crystal, symmetry, theory, remark, heat of formation [eV atom⁻¹]
Ag4V3, P6/mmm, r2SCAN+SOC, -, 0.3
Ge4O9Sn, C2, DFT (PBEsol), -, -1.6
AgAuBaCa, Amm2, r2SCAN meta-GGA, -, -0.5
N3YZr2, P-3m1, RPA@r2SCAN, -, -1.9
KLiGeCl6, F-43m, r2SCAN meta-GGA, -, -1.4
AgNi7, Fm-3m, rev-vdW-DF2, -, 0.1
Al2GeSSe3Sn, Cm, DFT (PBEsol), -, -0.6
Ca2GeTe2F2, P-4m2, SCAN+rVV10, -, -2.3
Cd5Se8Sn3, R-3m, r2SCAN+SOC, doubtful: it includes the strain energy of another functional's geometry, -0.6
BaNiIn, P63/mmc, r2SCAN meta-GGA, -, -0.2
I4KRb2Tl, P2/m, PET-MAD-S 1.6 (machine-learned potential), -, -1.6
AgBaSn, P-6m2, WC, -, -0.5